Formula; Space group; Functional; Energy above hull (E_hull) [meV per atom]; E_coh [eV per atom]; ρ [g/cc]
Cr4AlAgS8; F-43m; r2SCAN; 0.0; 4.17; 3.88